Computed values

Within DFT (r2SCAN), Ru4IrGa5 (P4/mmm) is found to have a B_0 of 230 GPa. Within DFT (r2SCAN), PtRu4Zr5 (P4/mmm, tetragonal) is found to have a B_0 of 188 GPa.